Crystal & Space group & Case & Functional & Result \\
\hline
ScBeSi & P6$_3$/mmc, #194 & (0001) surface plane & r2SCAN+rVV10 & surface energy per unit area 2.16 J m⁻² \\
Mg2Zr2(TeO6)(BO3)2 & C2 & temperature: 300 & DFT-HSE06 & lattice thermal conductivity along the most conductive direction at 300 K from the Boltzmann transport equation with HSE06 7.36 W/mK; directionally averaged lattice thermal conductivity κ$_L$ of the isotopically pure crystal at 300 K from the HSE06 phonon BTE 7.00 W/mK; proportion of heat-carrying phonon scattering due to 4-phonon interactions at 300 K (Peierls-Boltzmann equation, HSE06 hybrid functional) 2.4 %; phonon mean free path at which the normalized cumulative κ$_L$ reaches 0.5 (BTE with HSE06, T = 300 K) 42.9 nm; phonon thermal conductivity along a at 300 K from the BTE with HSE06 force constants 7.33 W/mK; bb component of the lattice thermal conductivity tensor at 300 K (BTE with HSE06 force constants) 6.40 W/mK \\